Computed values

| Crystal | Symmetry | System | Functional | Remark | Result |
|---|---|---|---|---|---|
| ordered NiP0.5As0.5 | #12 | - | DFT (PBEsol) | - | lattice parameter a 11.48 Å; b-axis length 3.490 Å; c-axis length 6.058 Å; ρ 7.139 g/cm^3; average nearest-neighbour interatomic distance 2.290 Å; β angle of the conventional unit cell 121.1 ° |
| MnS | P63/mmc | - | DFT (PBEsol) | doubtful | lattice parameter a 3.335 Å; average nearest-neighbour interatomic distance 2.399 Å; shortest center-to-vertex distance in the S coordination polyhedron 2.399 Å; longest S bond length in the first coordination shell 2.399 Å |
| Mo2SeTa2Te7 | #6 | - | r²SCAN+rVV10 | - | lattice parameter a 6.404 Å; b-axis length 3.514 Å; c-axis length 13.71 Å; ρ 8.235 g/cm^3; average nearest-neighbour interatomic distance 2.720 Å; β angle of the conventional unit cell 93.93 ° |
| Cr4ZrMo3N8 | Cm | -2.4% uniaxial strain along [010] | DFT (PBEsol) | - | lattice parameter a 22.16 Å; b-axis length 2.734 Å; c-axis length 4.888 Å; ρ 8.030 g/cm^3; average nearest-neighbour interatomic distance 2.040 Å; shortest center-to-vertex distance in the Zr coordination polyhedron 2.182 Å |